First-principles data

PBEsol gives a neutral Pd vacancy (site 2 of 5) in MgSc3Pd12 (P4/mmm) (32-atom cell, from the pure elements) a ΔEf of 1.69 eV. LDA gives a neutral Hf-on-Pt antisite (site 2 of 2) in HfTiPt2Se8 (C2) (36-atom cell, from the pure elements) (remark: doubtful: it includes the strain energy of another functional's geometry) a ΔEf of -2.86 eV. r2SCAN predicts that the neutral Po vacancy (5-fold site) in CaLu2Po4 (P2/m, #10) (28-atom cell, chemical potentials of the pure elements) has a ΔEf of 3.84 eV. LDA gives the neutral Ni vacancy (next to 4 Si) in PtNi3Si5 (P3m1, #156) (36-atom cell, chemical potentials of the pure elements) (remark: doubtful: it includes the strain energy of another functional's geometry) a ΔEf of 0.93 eV. HSE06 gives a neutral Hg vacancy in HgZnSTe (I212121) (32-atom cell, from the pure elements) a ΔEf of 1.53 eV. MS-PBEl gives the neutral Ga vacancy in In4Ga3Sb7 (R3, #146) (28-atom cell, chemical potentials of the pure elements) (remark: doubtful: it includes the strain energy of another functional's geometry) a ΔEf of 2.30 eV. PBEsol predicts that the neutral O vacancy in magnesium orthosilicate (Mg2SiO4) (I-42d, #122) (56-atom cell, chemical potentials of the pure elements) (remark: doubtful: the cell isn't fully relaxed) has a ΔEf of 5.96 eV. PET-OMAD-S (machine-learned potential) gives a neutral Au-on-Pd antisite in Pd6AuSn12 (R-3) (38-atom cell, from the pure elements) a ΔEf of 0.64 eV.